Calculations on Y3Au3Al8 (space group C2/m) with r2SCAN yield a states at the Fermi level of 0.45 per eV per atom.

Calculations on Ta2Ir2InSb (space group I-42d) with r2SCAN yield an electrons per atom (filled shells, In 5p) of 2.5, a band centre from the valence band top (filled shells, In 5p) of -2.58 eV, an electrons per atom (filled shells, Sb 5s) of 1.5, a band centre from the valence band top (filled shells, Sb 5s) of -10.47 eV, an electrons per atom (filled shells, Sb 5p) of 3.5 and a band centre from the valence band top (filled shells, Sb 5p) of -4.10 eV.

Calculations on Na2PbHfTe4 (space group P2/m) with r2SCAN+rVV10 yield a distance to the next valence band of 0.27 eV.

With r2SCAN, we obtain for Sc3AsO7 (space group C2221) an electrons per atom (filled shells, O 2p) of 5.0 and a band centre from the valence band top (filled shells, O 2p) of -2.56 eV.

With r2SCAN, we obtain for TiTa3Nb3 (space group P21/m) an electrons per atom (filled shells, Ti 3d) of 2.8, a band centre from the Fermi level (filled shells, Ti 3d) of -1.21 eV, an electrons per atom (filled shells, Ta 5d) of 4.0, a band centre from the Fermi level (filled shells, Ta 5d) of -1.70 eV, an electrons per atom (filled shells, Nb 4d) of 4.4 and a band centre from the Fermi level (filled shells, Nb 4d) of -1.61 eV.

Calculations on W2Mo (space group C2/m) with r2SCAN yield an absorption of a small sphere in water (400 to 700 nm) of 9.7 μm²/μm³ and an absorption of a small sphere in water (700 to 1350 nm) of 5.3 μm²/μm³.

With r2SCAN+rVV10 shifted to the HSE06 gap, we obtain for C16H20Cl2CuN8O6 (space group P-1) a refractive index at long wavelengths of 1.75, an electronic permittivity of 3.07, a refractive index at 589 nm of 1.79, a birefringence at long wavelengths of 0.337, a birefringence at 589 nm of 0.364 and a Abbe number of 28.

With r2SCAN, we obtain for Zr2Ti2GaC3 (space group P63/mmc) an interband ε2 (3 eV) of 12 and an interband ε2 (5 eV) of 11.